DFT results

With r²SCAN+rVV10, we obtain for SrBiVO5 in P1, #1 a formation energy of -2.53 eV/atom.
Calculations on Ba5AuSb3 in P63/mcm with r²SCAN yield a volume of 39.5 Å³/atom.